Simulation summary

Li2CuAs (space group P63/mmc), (0001) surface by r2SCAN meta-GGA -> adsorption energy of H by r2SCAN 0.20 eV, adsorption energy of O by r2SCAN 0.44 eV, adsorption energy of H less that of O by r2SCAN -0.24 eV
Lu2ReC2 (space group Pnma) by r2SCAN meta-GGA -> volume 15.4 Å³/atom
Sc4CoZn3 (space group P4/mmm) by revTPSS -> calculated band gap 0.00 eV
HfTaSe4 (space group C2/m), (100)-oriented surface by r2SCAN+rVV10 -> work function 4.99 eV